First-principles data

Ti2Co7 in Fmmm, (001) surface, 5.8 Å film | r2SCAN meta-GGA (remark: doubtful) | surface energy σ 2.52 J/m²
tetragonal BaLa4 (101) surface in I4/mmm, #139, 11.0-Å-thick slab | GGA-PBEsol | surface energy σ 0.75 J/m²
hexagonal LaNiSb (11-20) surface in P63/mmc, #194, 4.4-Å-thick slab | WC (remark: doubtful: it includes the strain energy of another functional's geometry) | surface energy σ 1.21 J/m²
cubic Sr2AgBi (110) surface in Fm-3m, #225, 5.6-Å-thick slab | MACE-MPA-0 (machine-learned potential) | surface energy σ 0.44 J/m²
PtPd in P-6m2, (11-20) surface, 6.8 Å film | r2SCAN meta-GGA | surface energy σ 1.89 J/m²
hexagonal Sc2HfB6 (10-10) surface in P6/mmm, #191, 18.8-Å-thick slab | HSE06 hybrid DFT (remark: doubtful: it includes the strain energy of another functional's geometry) | surface energy σ 3.30 J/m²
Ca2Cu2Sn in C2/c, (010) surface, 11.2 Å film | HSE06 hybrid DFT (remark: doubtful: it includes the strain energy of another functional's geometry) | surface energy σ 0.80 J/m²
trigonal Ta3MoGa2C2 (11-20) surface in P3m1, #156, 7.7-Å-thick slab | HSE06 hybrid DFT (remark: doubtful: it includes the strain energy of another functional's geometry) | surface energy σ 2.75 J/m²
tetragonal YRhPO (100) surface in P4/nmm, #129, 7.8-Å-thick slab | r2SCAN meta-GGA | surface energy σ 1.27 J/m²
tetragonal MgHfPt2Sb2 (110) surface in I-42d, #122, 4.5-Å-thick slab | r2SCAN meta-GGA | surface energy σ 1.24 J/m²
trigonal MoCo3Si5 (11-20) surface in P3m1, #156, 5.7-Å-thick slab | r2SCAN meta-GGA | surface energy σ 2.18 J/m²
tetragonal AgCd2AlSe4 (100) surface in I-42m, #121, 6.0-Å-thick slab | HSE06 hybrid DFT | surface energy σ 0.51 J/m²
hexagonal Y3CuAl5 (10-10) surface in P-62m, #189, 18.1-Å-thick slab | DFT-LDA (remark: doubtful: it includes the strain energy of another functional's geometry) | surface energy σ 1.48 J/m²
cubic MgZrRuRh (110) surface in F-43m, #216, 4.5-Å-thick slab | HSE06 hybrid DFT (remark: doubtful: it includes the strain energy of another functional's geometry) | surface energy σ 1.98 J/m²
Y3NiCu2Al3 in P-62m, (10-10) surface, 12.0 Å film | PET-OMat-S (machine-learned potential) | surface energy σ 1.26 J/m²
tetragonal Pd3ZnIn2 (110) surface in P4/mmm, #123, 11.2-Å-thick slab | SevenNet-l3i5 (machine-learned potential) | surface energy σ 0.63 J/m²
orthorhombic SrAg2GaSn (010) surface in Imm2, #44, 9.0-Å-thick slab | DFT-LDA (remark: doubtful: it includes the strain energy of another functional's geometry) | surface energy σ 0.94 J/m²
orthorhombic ordered MgS0.2Se0.8 (010) surface in Immm, #71, 5.4-Å-thick slab | PET-OMat-S (machine-learned potential) | surface energy σ 0.26 J/m²
trigonal Zr4Sn2CN (11-20) surface in P-3m1, #164, 6.6-Å-thick slab | r2SCAN meta-GGA | surface energy σ 1.78 J/m²
trigonal NbTi2C3 (10-10) surface in P-3m1, #164, 8.0-Å-thick slab | HSE12 (remark: doubtful: it includes the strain energy of another functional's geometry) | surface energy σ 4.00 J/m²
face-centered cubic Rh (001) surface, 13.2-Å-thick slab | DFT-LDA (remark: doubtful: it includes the strain energy of another functional's geometry) | surface energy σ 3.02 J/m²
monoclinic Li2NbO3 (010) surface in C2/m, #12, 13.2-Å-thick slab | SevenNet-0 (machine-learned potential) | surface energy σ 1.39 J/m²
tetragonal Ta4Ir (100) surface in I4/m, #87, 7.1-Å-thick slab | PET-MAD-S 1.6 (machine-learned potential) | surface energy σ 2.68 J/m²
hexagonal BaMo3Se3 (0001) surface in P63/m, #176, 11.2-Å-thick slab | r2SCAN+D3(BJ)-ATM (remark: doubtful: it includes the strain energy of another functional's geometry) | surface energy σ 1.08 J/m²
orthorhombic Pt3Sb2 (010) surface in Ibam, #72, 11.0-Å-thick slab | GGA-PBEsol | surface energy σ 0.79 J/m²
brookite TiO2 (010) surface in Pbca, #61, 9.2-Å-thick slab | GGA-PBEsol | surface energy σ 1.00 J/m²; vs experimental value: TiO2 (brookite, Pbca): mean surface energy 1 J/m² (calorimetry)
cubic Sc2Ir6B (111) surface in Fm-3m, #225, 4.6-Å-thick slab | DFT-LDA (remark: doubtful: it includes the strain energy of another functional's geometry) | surface energy σ 2.93 J/m²
monoclinic CaMgF4 (010) surface in C2/c, #15, 10.8-Å-thick slab | GAM (remark: doubtful: it includes the strain energy of another functional's geometry) | surface energy σ 0.47 J/m²
monoclinic CuVO3 (010) surface in Cm, #8, 7.8-Å-thick slab | GGA-PBEsol | surface energy σ 0.89 J/m²
Au2ZnAt4 in I-42m, (101) surface, 11.4 Å film | GGA-PBEsol | surface energy σ 0.09 J/m²
monoclinic In2AlAs3 (100) surface in C2, #5, 18.9-Å-thick slab | PET-OMat-S+D3(BJ) (machine-learned potential) | surface energy σ 0.78 J/m²
hexagonal RhPdAs (10-10) surface in P-62m, #189, 22.3-Å-thick slab | mBEEF (remark: doubtful: it includes the strain energy of another functional's geometry) | surface energy σ 1.33 J/m²